Simulation summary

Compound, Symmetry, Functional, Result
triclinic C22H13ClN2, P-1, r2SCAN+rVV10, electron occupation of the 3p subshell per chlorine atom 5.1; occupied Cl 3p band center relative to the valence band maximum -3.47 eV
tetragonal Pd6MgCa, P4/mmm, r2SCAN meta-GGA, electron occupation of the 4d subshell per palladium atom 9.5; occupied Pd 4d band center relative to the Fermi level -2.40 eV